Calculated properties

When tetragonal Sc2PdCu2 in I4/mmm is calculated with GGA-PBEsol, the B0 is 119 GPa.
We ran EAM (force field) on Pt9Ag5Au in Cm and found that its B0 is 195 GPa.
We ran r²SCAN on orthorhombic ordered Cd0.75Hg0.25Se in Amm2 and found that its B0 is 52 GPa.
When tetragonal Ru2CuAl3 in P4/mmm is calculated with PET-MAD-S 1.6 (machine-learned potential), the B0 is 168 GPa.
We ran r²SCAN on Ag7AuSn in Imm2 and found that its B0 is 101 GPa.
When orthorhombic HfSi2C3 in Imm2 is calculated with GGA-PBEsol, the B0 is 190 GPa.
When monoclinic ordered Ga2Se1.5Te1.5 in Cm is calculated with GGA-PBEsol, the B0 is 28 GPa.
When cubic ordered ZrAuAl0.75Ga0.25 in P-43m is calculated with GGA-PBEsol, the B0 is 129 GPa.
When tetragonal ordered Cd0.4Hg0.4Zn0.2Se in I-4m2 is calculated with SG4, the B0 is 53 GPa.
We ran GGA-PBEsol on hexagonal Mg2Ge3O8 in P6_3mc and found that its B0 is 152 GPa.
When MoNi2Si3 in Pmc21 is calculated with PET-OMat-S (machine-learned potential), the B0 is 178 GPa.
When monoclinic Sc6Sb5Se in C2/m is calculated with GGA-PBEsol, the B0 is 74 GPa.
When monoclinic RbK2Tl3I6 in C2/m is calculated with PET-OMAD-S (machine-learned potential), the B0 is 14 GPa.
We ran GGA-PBEsol on SrIn2N2 in P63/mmc and found that its B0 is 98 GPa.
When tetragonal Ti4VBi2 in I4/mcm is calculated with GGA-PBEsol, the B0 is 76 GPa.
When Zr2InAl in Pmmm is calculated with PET-OMat-S (machine-learned potential), the B0 is 95 GPa.
When rhombohedral Ca2AuO2Cl in R-3m is calculated with SevenNet-0 (machine-learned potential), the B0 is 64 GPa.
We ran r²SCAN on ZrSiGe in Pm and found that its B0 is 123 GPa.
We ran SevenNet-l3i5 (machine-learned potential) on orthorhombic ScFe2SiC in Cmcm and found that its B0 is 163 GPa.
We ran GGA-PBEsol on GaSeS in P1 and found that its B0 is 27 GPa.
We ran GGA-PBEsol on monoclinic La4NiPd3Zn2 in Cm and found that its B0 is 84 GPa.
When La4AsPTe2 in Pmm2 is calculated with HSE, the B0 is 64 GPa.
When hexagonal Nb2Mn3Al in P6_3/mmc is calculated with GGA-PBEsol, the B0 is 220 GPa.
When cubic SnPtGe in F-43m is calculated with optB88-vdW, the B0 is 89 GPa.
We ran GGA-PBEsol on orthorhombic Ti6NbBi in Amm2 and found that its B0 is 117 GPa.
When rhombohedral ordered PdBiTe0.25Se0.75 in R3 is calculated with PET-MAD-S 1.6 (machine-learned potential), the B0 is 77 GPa.
When rhombohedral LiRuO3 in R3c is calculated with GGA-PBEsol, the B0 is 164 GPa.
We ran GGA-PBEsol on In2Al2PSb3 in Cmm2 and found that its B0 is 53 GPa.
When FrSnTe3 in P-1 is calculated with PET-MAD-S 1.6 (machine-learned potential), the B0 is 12 GPa.
When hexagonal Ti4GeN3 in P6_3/mmc is calculated with HSE, the B0 is 234 GPa.
When monoclinic InBiS2 in Cm is calculated with r2SCAN+rVV10, the B0 is 30 GPa.
We ran GGA-PBEsol on Zr5TiTa2N2 in I4/mmm and found that its B0 is 170 GPa.